Computed values

formula & space group & functional & transport EPC parameter in the minority spin channel \\
\hline
Ni3Pt4Zn & I4/mmm & PBEsol & 0.41 \\